Si-terminated C49-TiSi2(021) with subsurface interstitial F, axes a < c < b, the most weakly bound atom of an adsorbed layer of 4.9 F atoms/nm² (4 per cell), with the others left on the surface, most stable site 2.37 to 4.73 Å deep
functional: rev-vdW-DF2
remark: the real surface would probably be partly covered by its own adatoms
lowest of the three F normal-mode frequencies in a rigid host: 222 cm⁻¹
median of the three fluorine vibration frequencies in the rigid-lattice approximation: 355 cm⁻¹
vibrational wavenumber of F in the frozen host (highest of its three modes): 441 cm⁻¹

hexagonal MoSi2(10-11), Si termination, with F in a subsurface interstitial site, most stable subsurface site within 2.15 Å of the surface, 1.4 F per nm²
functional: rev-vdW-DF2
lowest of the three F normal-mode frequencies in a rigid host: 206 cm⁻¹
median of the three fluorine vibration frequencies in the rigid-lattice approximation: 307 cm⁻¹
vibrational wavenumber of F in the frozen host (highest of its three modes): 456 cm⁻¹

interstitial fluorine just below the aluminum-terminated (110) surface of Al3Ti, fluorine overlayer of 5.7 atoms/nm² (4 per cell), most loosely bound atom at its most stable interstitial site 2.15–5 Å deep, others left adsorbed
functional: rev-vdW-DF2
lowest of the three F normal-mode frequencies in a rigid host: 152 cm⁻¹
median of the three fluorine vibration frequencies in the rigid-lattice approximation: 257 cm⁻¹
vibrational wavenumber of F in the frozen host (highest of its three modes): 305 cm⁻¹

the transition state for diffusion of F into the Ni/Si-terminated NiSi(111) surface, axes b < a < c, 1.3 F atoms/nm², between its most stable site on the surface and that up to 2.15 Å deep
functional: rev-vdW-DF2
remark: a whole plane shifted sideways, so it may depend on the slab's size; the saddle leads to a state with a displaced host atom
wavenumber ν̃ of the lower of two localised F modes across the path in a static lattice: 144 cm⁻¹
frequency ν of the stiffer of the two F vibrations perpendicular to the diffusion path, host held fixed: 251 cm⁻¹

fluorine atom adsorbed on the Si/Ti termination of Ti5Si3(0001), fluorine overlayer of 4.2 atoms/nm² (2 per cell), most loosely bound atom at its most stable binding site, others left adsorbed
functional: rev-vdW-DF2
lowest of the three F normal-mode frequencies in a rigid host: 103 cm⁻¹
median of the three fluorine vibration frequencies in the rigid-lattice approximation: 152 cm⁻¹
vibrational wavenumber of F in the frozen host (highest of its three modes): 565 cm⁻¹

subsurface interstitial F under the Al-terminated NiAl(100) surface, 1.5 F atoms/nm², most stable site 2.15 to 4.3 Å deep
functional: rev-vdW-DF2
lowest of the three F normal-mode frequencies in a rigid host: 268 cm⁻¹
median of the three fluorine vibration frequencies in the rigid-lattice approximation: 291 cm⁻¹
vibrational wavenumber of F in the frozen host (highest of its three modes): 413 cm⁻¹

saddle point for F migration into the Mo(111) surface, the least strongly bound of 5.8 F/nm² adsorbed atoms (3 per cell), the others staying on the surface, on the path between its preferred site in the top 2.15 Å and its preferred site 2.15 to 4.3 Å below the surface
functional: rev-vdW-DF2
wavenumber ν̃ of the lower of two localised F modes across the path in a static lattice: 378 cm⁻¹
frequency ν of the stiffer of the two F vibrations perpendicular to the diffusion path, host held fixed: 624 cm⁻¹

F absorbed interstitially beneath the Al-terminated (110) surface of γ-phase TiAl, indices of the four-atom cell, the most weakly bound atom of an adsorbed layer of 10.2 F atoms/nm² (7 per cell), with the others left on the surface, most stable site up to 2.15 Å deep
functional: rev-vdW-DF2
remark: metastable, as a structure with another adatom moved lies lower
lowest of the three F normal-mode frequencies in a rigid host: 215 cm⁻¹
median of the three fluorine vibration frequencies in the rigid-lattice approximation: 255 cm⁻¹
vibrational wavenumber of F in the frozen host (highest of its three modes): 421 cm⁻¹